{"compound": "bare Pt(111)", "system": "one impact of a neutral 6.8 eV Xe atom, incident at 30° from the normal, on a line that passes 1.34 Å from Pt at the top and 1.09 Å from Pt at the top, slab at 0 K", "method": "r²SCAN molecular dynamics", "remark": "not checked against measurements; one trajectory, not a mean", "number of the slab's bonds left broken": 0.00}
{"compound": "bare W(100)", "system": "one impact of a neutral 15 eV He atom, incident along the normal, on a line that passes 0.70 Å from W at the top and 1.64 Å from W 1.5 Å below the top, slab at 0 K", "method": "r²SCAN molecular dynamics", "remark": "not checked against measurements; one trajectory, not a mean", "number of the slab's bonds left broken": 0.00}
{"compound": "pristine copper (111) surface", "system": "one impact of a neutral 15 eV Ar atom, incident along the normal, aimed at a point 0.1 Å from the highest Cu atom, on a line that passes 0.10 Å from Cu at the top and 1.36 Å from Cu 2.1 Å below the top, slab at 0 K", "method": "RPBE molecular dynamics", "remark": "not checked against measurements; one trajectory, not a mean", "number of the slab's bonds left broken": 0.00}
{"compound": "a-SiO2 with 1.4 free OH/nm²", "system": "one impact of a neutral 15 eV Ar atom, incident along the normal, aimed at a point 0.1 Å from the middle of the widest gap between the top atoms, on a line that passes 0.78 Å from O 3.4 Å below the top and 1.48 Å from Si 3.7 Å below the top, slab at 0 K", "method": "PBEsol molecular dynamics", "remark": "not checked against measurements; one trajectory, not a mean; a learned potential made the glass", "number of the slab's bonds left broken (between the atoms that remain, after relaxing)": 0.00, "number of new bonds in the slab (between the atoms that remain, after relaxing)": 1}